transition-state theory on optB88-vdW//r2SCAN+rVV10 (no better than guessing on published processes) run on bare Ru(0001) versus methylated amorphous SiO2 (SiOCH model) with 2.8 Si-CH3 per nm² and 1.4 OH per nm², initial uptake of bis(ethylcyclopentadienyl)ruthenium after the inhibitor C6H6 (100 Pa; a layer with a one-molecule gap in each cell wherever it stays), partial pressure of the precursor: 10 Pa (remark: r2SCAN+rVV10 missed its lab check on sticking probabilities; first steps on ideal surfaces, not a film's selectivity; one patch of a glass that a learned potential made; the limits are for a further step that takes 1 s or no time; the slab may have a lower form; this approach missed its lab check on selectivity; uptake on Ru(0001) is rough; uptake on SiOCH may be too high) finished: lower bound on log10 of the ratio of uptake rates, Ru(0001) to SiOCH, at 150 °C = 11.4, maximum log10 ratio of uptake rates, Ru(0001) over SiOCH, at 150 °C (upper bound) = 15.1